Simulation summary

- cubic BAs, antisite As on the B sublattice neighboring interstitial H, q = +1: r²SCAN (remark: such values missed their lab check; one k-point can split like atoms by about 0.3 eV) initial-state As 3d core-level binding energy shift relative to the pristine crystal for an atom 0.5 Å from the defect center 0.32 eV, initial-state As 3d core-level binding energy shift relative to the pristine crystal for an atom 2.0 Å from the defect center 0.89 eV, initial-state contribution to the As 3d XPS binding-energy shift from the pristine crystal, averaged over 3 atoms 3.4 Å from the defect centre 0.21 eV, initial-state contribution to the As 3d XPS binding-energy shift from the pristine crystal, averaged over 3 atoms 3.7 Å from the defect centre 0.92 eV
- zinc-blende GaAs, N dopant on an As site neighboring a S dopant on an As site, q = +1: r²SCAN (remark: such values missed their lab check; one k-point can split like atoms by about 0.3 eV) initial-state contribution to the As 3d XPS binding-energy shift from the pristine crystal, averaged over 2 atoms 3.3 Å from the defect centre 0.27 eV, initial-state contribution to the As 3d XPS binding-energy shift from the pristine crystal, averaged over 2 atoms 3.4 Å from the defect centre 0.31 eV, initial-state contribution to the As 3d XPS binding-energy shift from the pristine crystal, averaged over 2 atoms 4.4 Å from the defect centre 0.18 eV, initial-state As 3d core-level binding energy shift relative to the pristine crystal for an atom 5.2 Å from the defect center 0.16 eV